Simulation summary

[PBEsol ΔSCF on r2SCAN+rVV10 geometries] clean Ru(0001) surface, surface Ru atom (bonded to 9 Ru, and to 2 C and Ru of the adsorbate; 0.2 Å above the adsorbate-free surface's top heavy atom; one of 2 alike) beside intact adsorbed tricarbonyl(1,3-cyclohexadiene)ruthenium, coverage 0.99 per nm² (remark: its lab check passed, but had no case like this; at best metastable, as a reacted form is lower): Ru 3d5/2 binding energy (referenced to the Fermi level, calibrated to one measured line) = 279.72 eV, Ru 3d5/2 core-level shift with respect to the substrate line = -0.27 eV